Calculated properties

cubic MgHf3N4 (#221) by r²SCAN, with independent particles → film k at 365 nm 0.12, real part of the film's complex refractive index at 365 nm 1.99